DFT results

crystal  symmetry  method  mixing energy relative to In2GaAl2N5 and Sc2GaAl2N5 in the Imm2 structure [meV atom⁻¹]
ScInGaAl2N5  Cm  DFT (PBEsol)  -3.511